First-principles data

Q: What does LAK on r2SCAN geometries give for a Ga atom (bonded to 4 O at 1.82 to 1.89 Å) (the higher in coupling of 2 such) in a-InGaZnO4 obtained at a quenching rate of 270 K ps⁻¹ (non-defective cell, melt-quench realization 8) (remark: such values missed their lab check; a learned potential made the glass)?
A: The ⁷¹Ga C_Q is 20.2 MHz.